Simulation summary

Compound & Symmetry & Functional & Electron effective mass parallel to the layers [mₑ] & Conduction-band density-of-states effective mass [mₑ] & Effective density of states at the conduction band edge at 300 K [cm^-3] & Energy of the next conduction band above the lowest one [eV] & Effective mass of a hole (m*$_h$) [mₑ] & Effective mass of holes within the layers [mₑ] \\
\hline
LiTl2CuSe2 & Ibam & r2SCAN+rVV10 & 0.27 & 0.59 & 1.1e+19 & 0.78 & 0.61 & 0.46 \\